First-principles data

[PBE+U] TlMnW₂O₈ (space group P2/c): volume = 13.5 Å³ per atom
[r²SCAN] YSc₂AlN₄ (space group I4̄m2): volume = 11.7 Å³ per atom
[GGA-PBE] C14 HfAl₂: volume = 17.4 Å³ per atom
[GFN1-xTB (tight binding)] W₂Nb₂Se₇Te (space group P3m1): volume = 18.3 Å³ per atom